Computed values

| crystal | space group | case | theory | remark | result |
|---|---|---|---|---|---|
| B1 Be2 O6 V1 | R3 | - | PBEsol | - | heat of formation -2.4 eV atom⁻¹ |
| Al1 As4 Y3 | P3m1 | under 8 GPa | SCAN | doubtful: the cell's symmetry or starting geometry may have kept it from a lower structure | cell volume per atom 26 Å3/atom |